First-principles data

- K2Pb2Ge2O7 (P-3): DFT-HSE06 electronic permittivity 3.34, refractive index 1.83, birefringence 0.164, reflectance below the gap 0.086, electronic polarisability 24.0 Å³ per formula unit
- C18H32MnN2O8P2 (P-1): r2SCAN+rVV10 and HSE06 electronic permittivity 2.59, ionic permittivity 1.13, refractive index 1.61, birefringence 0.189, reflectance below the gap 0.054, electronic polarisability 46.1 Å³ per formula unit
- CaMg2Ga2N4 (Cm), holes: HSE06 with spin–orbit coupling Seebeck coefficient at 600 K (doping 1e+18 per cm³) 798 μV/K, Seebeck coefficient at 600 K (doping 1e+19 per cm³) 600 μV/K, Seebeck coefficient at 600 K (doping 1e+20 per cm³) 402 μV/K, Seebeck coefficient at 600 K (doping 1e+21 per cm³) 207 μV/K
- Na2PdS2 (Cmc21): DFT-r2SCAN vibrational free energy (50 K) 34 meV/atom, vibrational free energy (100 K) 30 meV/atom, vibrational free energy (200 K) 13 meV/atom, vibrational free energy (298 K) -15 meV/atom, vibrational free energy (600 K) -143 meV/atom, vibrational free energy (1000 K) -372 meV/atom
- Rb3ScCl6 (Fm-3m), negative charge carriers (e⁻): r2SCAN with spin–orbit coupling Seebeck coefficient at 600 K (doping 1e+18 per cm³) -791 μV/K, Seebeck coefficient at 600 K (doping 1e+19 per cm³) -593 μV/K, Seebeck coefficient at 600 K (doping 1e+20 per cm³) -394 μV/K, Seebeck coefficient at 600 K (doping 1e+21 per cm³) -193 μV/K
- Bi6O8S (R-3): DFT-r2SCAN vibrational free energy (50 K) 45 meV/atom, vibrational free energy (100 K) 40 meV/atom, vibrational free energy (200 K) 22 meV/atom, vibrational free energy (298 K) -6 meV/atom, vibrational free energy (600 K) -131 meV/atom, vibrational free energy (1000 K) -354 meV/atom
- LiBa2ReN4 (P21/m): DFT-r2SCAN mean on site force constant (Li) 79 N/m, mean on site force constant (Ba) 95 N/m, mean on site force constant (Re) 941 N/m, mean on site force constant (N) 248 N/m
- Mn3B4 (Immm): DFT-r2SCAN highest phonon frequency 903 cm-1, mean phonon frequency 457 cm-1, Debye temperature of the mean phonon frequency 878 K, widest phonon gap 87 cm-1, zero point energy 85.1 meV/atom, isochoric specific heat at 298 K 0.565 J/(g K)